## the gas-phase dissociative ionization e⁻ + HfMe2 → HfMe + CH3⁺ + 2 e⁻
PBE0-D3(BJ)//ωB97X-D3(BJ) results
remark: not checked against measurements; the spin-orbit correction may lower a closed shell slightly too much
thermochemical reaction threshold ΔE(0 K): 13.05 eV

## zircon-type ZrSiO4, Sc_{Zr} defect
DD-RSH-CAM results
remark: less sure for a partly filled d or f shell; this method missed its lab check
E(+1/−1) - E_VBM: 1.61 eV
E_CBM - E(+1/−1): 6.37 eV

## the reaction BH2N(C(CH3)(NCH3))(CH3)* → Me-amd* + BH2* on Cu(111), Me-amd: N,N'-dimethylacetamidinate
rev-vdW-DF2 results
breaking B-N bond distance at the TS: 2.72 angstrom
ν_imag of the transition state (magnitude, slab frozen): 143 cm-1
Bader charge on the adsorbate in the transition state (net): -0.60 e
ZPE correction to Ea,fwd: -0.10 eV

## CaAu4Cd2 intermetallic [I4/mmm, no. 139], r2SCAN-relaxed structure
PBEsol + Boltzmann transport with a constant mean free path results
remark: not checked against measurements
orbital MR (B ⊥ I, Bλ = 100 T nm, three-axis average): 3.8 %
orbital MR (B ⊥ I, Bλ = 1000 T nm, three-axis average): 66 %
orbital Δρ∥/ρ0 averaged over three axes at Bℓ = 100 T·nm: 2.4 %
orbital Δρ∥/ρ0 averaged over three axes at Bℓ = 1000 T·nm: 27 %

## amorphous In-Ga mixed oxide with a molar In-to-Ga ratio of 1:1, O atom (bonded to 1 In and 2 Ga; 2.69 Å from the defect) at an O vacancy holding one H (charge -1; as H on metal; the missing O was bonded to 3 In and 1 Ga; nearest metals Ga at 1.7 Å, In at 1.8 Å, In at 2.5 Å, Ga at 3.6 Å and Ga at 3.7 Å)
HSE06 on r2SCAN geometries results
remark: such values missed their lab check; a learned potential made the glass; metals trap two of the electrons, and in HSE06 such forms are almost never as stable as charge +1
nuclear quadrupole coupling constant C_Q of ¹⁷O: 4.13 MHz

## Al [Fm-3m, no. 225], randomly distributed O interstitials, 2.9 defects per 100 lattice sites
DFT-PBEsol results
density of states at the Fermi level: 0.39 states/(eV atom)

## gaseous GaH(CH3)2
ωB97X-D3(BJ) results
μ_tot: 0.68 D

## gaseous tetrakis(dimethylamino)germane (Ge(NMe2)4), N atom (bonded to 2 C and Ge; one of 4 alike), one molecule in free space
r2SCAN ΔSCF on r2SCAN+rVV10 geometries results
N 1s BE (vs. E_vac, one-point calibration to experiment): 403.62 eV
N 1s XPS peak shift in binding energy, referenced to N with 3 bonded H neighbours in NH3 vapour: -1.90 eV
N 1s XPS shift due to initial-state effects, relative to N with 3 bonded H neighbors in NH3 vapor: 0.13 eV
final-state effect on the N 1s core-electron binding energy shift from N bonded to 3 H in gaseous NH3: -2.03 eV

## reaction Ti(N(CH3)2)2Cl2* + H* → Ti(N(CH3)2)2Cl* + HCl* on Al-terminated Al3Ti(110)
rev-vdW-DF2 results
remark: this method missed its lab check
energy barrier measured from the isolated adsorbed reactants: 1.87 eV

## H2O on wurtzite ZnO(0001) fluorinated with 5.6 nm⁻² bridging F, 0.92 intact molecules per nm²
r2SCAN+rVV10 results
remark: the slab has an unscreened polarization field; a bond of the surface opens
min. d(O–Zn), adsorbate O to surface Zn: 2.03 angstrom
shortest hydrogen bond donated by the adsorbate's O-H group, H···F distance: 1.71 angstrom
largest Δd(O-H) on adsorption: 0.022 angstrom

## SiO2 on Si(001) (model 4), Si atom (bonded to 4 O at 1.60 to 1.63 Å; 3.0 Å from the defect's centre; 5.7 Å into the amorphous SiO2 from the interface) at a Si dangling bond (backed by three O) (charge 0; spin moment 1 μB; 3.3 Å into the amorphous SiO2 from the interface) in a stack
HSE06 ΔSCF results
remark: atoms' shifts narrowly missed their lab check; one small model of the interface; the mean of any spin-split line; the frozen core made Si's shifts 12% too large in test molecules
Si 2p chemical shift relative to the same atom in the absence of the defect: -0.02 eV

## aqueous cleavage of the Zn-O bond of Zn(OH)(H2O)2-OZn(OH)(H2O)2 (a cluster model of an oxide of In, Ga, Zn or Sn, such as IGZO or ITO) by acid hydrolysis with H3O⁺, 3 extra explicit H2O, [etchant] = 1 M, hydrolysis pathway
ωB97M-V/SMD//B3LYP-D4 results
remark: this method missed its lab check; a structure keeps a stray imaginary mode; the metal has fewer neighbors than in many solids, so may react far more easily than its film; the metal may hold too few waters; ωB97M-V's barriers on metals are below measured ones; forms with a further bridge, which can be much lower, were left out
maximum Gibbs energy rise from the reactants or any minimum to a later transition state at 25 °C: 28.6 kJ/mol
log10 of the pseudo-first-order Eyring rate constant per bond in s⁻¹ at 25 °C and 1 mol/L etchant: 7.8

## dissociation of adsorbed SiH2F2 into SiH2F* and F* on Si-terminated t-MoSi2(112) (tetragonal)
rev-vdW-DF2 results
remark: not checked against measurements
surface reaction energy ΔE, each adsorbate in its own cell: -0.88 eV

## gaseous MoOF4⁺, doublet, cation of: tetrafluorooxomolybdenum
ωB97X-D3(BJ) results
largest F–Mo–O bond angle: 177 °

## a shorted capacitor of tetragonal (P4mm) KNbO3 (001) between Ru-ended RuAl(001) electrodes, 17 cation planes thick, ending in NbO2, CsCl-type RuAl strained to fit the film, abrupt single-domain model, planes counted from the interface that the polarization points away from
r2SCAN+rVV10 results
remark: not checked against measurements; the electrode is strained by up to 5.8%
average cation Bader charge in cation layer 7: 2.86 e
average cation Bader charge in cation layer 8: 0.83 e
average cation Bader charge in cation layer 9: 2.86 e
average cation Bader charge in cation layer 10: 0.83 e
average cation Bader charge in cation layer 11: 2.86 e
average cation Bader charge in cation layer 12: 0.83 e

## gas-phase dissociative electron attachment e⁻ + ZrCl3(OEt) → ZrCl2(OEt)⁻ + Cl
PBE0-D3(BJ)//ωB97X-D3(BJ) results
remark: not checked against measurements
thermochemical reaction threshold ΔE(0 K): 4.18 eV

## RhCp(CO) adsorbed on Rh(211)
optB88-vdW//rev-vdW-DF2 results
remark: the same calculation in rev-vdW-DF2 missed its lab check; some starts fell apart, so it may be short-lived
energy of formation from Rh(s), CH4(g), H2O(g) and H2(g): 4.49 eV

## antipolar Pbca phase of ZrO2 with Al and Ta substituted on 12.5% and 12.5% of the cation sites, respectively, zero pressure, one Zr24Al4Ta4O64 SQS
DFT-PBEsol results
remark: not checked against measurements
pseudocubic short-axis length: 4.954 angstrom
intermediate pseudocubic lattice parameter: 5.024 angstrom
longest edge of the pseudocubic cell: 5.185 angstrom

## amorphous phase of In-Ga-Zn-O with 4:2:3 cation stoichiometry, In atom (with a share of the trapped electrons; neighbours O at 2.19, 2.20, 2.24, 2.28 and 2.63 Å; nearest metal Ga at 2.78 Å; 1.84 Å from the defect) at an O vacancy (charge 0; the missing O was bonded to 2 In and 1 Ga; nearest metals Ga at 1.4 Å, In at 1.8 Å, In at 2.3 Å, Zn at 2.7 Å and Zn at 3.4 Å)
HSE06 ΔSCF on r2SCAN geometries results
remark: not checked against measurements; a learned potential made the glass
indium 3d core-level binding energy minus its mean value in the film without defects: -0.39 eV

## amorphous Ga2O3, O atom (neighbours Ga at 1.85 Å (which has 4 O), Ga at 1.86 Å (4 O), Ga at 1.88 Å (4 O)), defect-free, quenched sample 2
DFT-r2SCAN results
remark: not checked against measurements; a learned potential made the glass
initial-state contribution to the O 1s binding energy shift from the average over O atoms in the defect-free film: 0.28 eV

## cyclic surface species [CH(SiH2)CHCHCHCH] on the Si termination of NbSi2(10-12)
rev-vdW-DF2 results
d_Si–C of the adsorbed species: 1.94 angstrom
longest C-C bond length in the adsorbate: 1.55 angstrom

## InGaZnO4 in the amorphous phase, O atom (bonded to 2 In and 2 Zn; 2.65 Å from the defect) at interstitial H (charge +1; as a hydroxyl; nearest metals Ga at 2.4 Å, Zn at 2.5 Å, Zn at 2.7 Å, Zn at 2.8 Å and Ga at 2.9 Å)
DFT-r2SCAN results
remark: not checked against measurements; a learned potential made the glass; includes a lasting rearrangement of the glass; without the cell's charged background, about 0.2 eV higher per unit of positive charge; with the core hole its sign may differ
initial-state contribution to the O 1s binding energy shift from the average over O atoms in the defect-free film: -0.28 eV
initial-state oxygen 1s core-electron binding energy minus that of the same atom without the defect: -0.04 eV

## elementary step Co(PF2)(PF3)* → Co(PF2)* + PF3* on CoAl(110) with mixed Al/Co termination
rev-vdW-DF2 results
remark: this method missed its lab check; the saddle has no imaginary mode on a rigid slab; an earlier saddle may be higher
activation barrier relative to the adsorbed reactant: 0.19 eV

## D019 MoRh3, r2SCAN-relaxed structure
DFT-HSE06 results
ρ₀λ product along a (constant mean free path approximation): 10.6 ×10⁻¹⁶ Ω m²
resistivity–mean free path product for transport along c, constant-λ approximation: 7.76 ×10⁻¹⁶ Ω m²
product of bulk resistivity and electron mean free path ρ0λ (constant λ, conductivity averaged over directions): 9.45 ×10⁻¹⁶ Ω m²